First-principles data

## hydroxylated monoclinic HfO2(-111), with 2.3 terminal OH and 2.3 bridging OH per nm², C atom (bonded to 2 H and 2 F) of intact adsorbed CH2F2, coverage 0.76 per nm²
PBEsol ΔSCF on r²SCAN+rVV10 geometries results
remark: its lab check passed, but had no case like this; less sure, as electrons probably drifted into a level that the hole pulls down
core-level C 1s binding energy (from the vacuum level of the adsorbate-free surface, calibrated to one measured line): 294.95 eV

## Cl-terminated Si(100)-(2×1) (one Cl per dimer atom), C atom (in CH4Al; bonded to 3 H and Al) of reacted AlHMe2 (split into CH4AlCl (with Cl from the slab, on Cl) and CH3 (on Si)), coverage 0.85 per nm²
r²SCAN ΔSCF on r²SCAN+rVV10 geometries results
remark: its lab check passed, but had no case like this; other products may be lower
core-level C 1s binding energy (from the vacuum level of the adsorbate-free surface, calibrated to one measured line): 288.41 eV